DFT results

K₂PtN₃O₆Cl₃ (P2₁/m, #11) by r2SCAN -> electron density of states mass 4.7 m_e, effective density of conduction states at 300 K 2.5e+20 per cm³, distance to the next conduction band 0.00 eV, hole mass 15 m_e, hole density of states mass 19 m_e, effective density of valence states at 300 K 2e+21 per cm³
ZrSc₃K₃Te₈ (R-3m, #166) by r2SCAN+rVV10 -> volume 33.5 Å³ per atom
VCeKO₅ (C2/c, #15) by r2SCAN -> electrons per atom (filled shells, V 3d) 2.9, band centre from the valence band top (filled shells, V 3d) -3.07 eV, electrons per atom (filled shells, O 2p) 4.7, band centre from the valence band top (filled shells, O 2p) -1.89 eV
Ag2Au9Ge (P4/mmm) by r2SCAN -> electrons per atom (filled shells, Ge 4p) 2.8, band centre from the Fermi level (filled shells, Ge 4p) -4.09 eV